Crystal  Space group  Case  Method  Isotropic hyperfine parameter a for ¹⁷O [MHz]  Electron–nuclear dipolar coupling constant T for ¹⁷O (A∥ = A_iso + 2T) [MHz]  Site spin magnetisation (Voronoi-cell integration) [electrons]
quartz (SiO2)  #154  Cu interstitial paired with a N dopant on an O site, charge +2, spin 1, about C1 symmetry, nucleus: O with 2 Si at 1.63 to 1.67 Å, 3.46 Å from the atom with the most spin  DD-PBE0 on HSE06 geometries  -8.29  -1.81  0.016